Computed values

bare Pt(111), one impact of a neutral 14.3 eV Xe atom, incident at 45° from the normal, on a line that passes 1.09 Å from Pt at the top and 1.00 Å from Pt at the top, slab at 0 K, depths below the host's highest atom, negative above it | r²SCAN molecular dynamics (remark: one trajectory, not a mean) | distance from the projectile to the nearest atom at 87.7 fs 1.98 angstrom | distance from the projectile to the nearest atom at 96.1 fs 2.12 angstrom | distance from the projectile to the nearest atom at 137.8 fs 2.84 angstrom | distance from the projectile to the nearest atom at 177.6 fs 3.25 angstrom | distance from the projectile to the nearest atom at 236.9 fs 4.07 angstrom | distance from the projectile to the nearest atom at 276.5 fs 4.77 angstrom